Calculated properties

| Crystal | Space group | Case | Functional | Result |
|---|---|---|---|---|
| Au9Ti | C2/m, no. 12 | - | GGA-PBEsol | atomic volume 16.8 Å³ per atom |
| AlLa2OSr | P2/m, no. 10 | boron on the oxygen site, 1 out of 6 | r2SCAN+D4 | N(E) within ~0.4 eV of EF 0.542 states/eV per atom |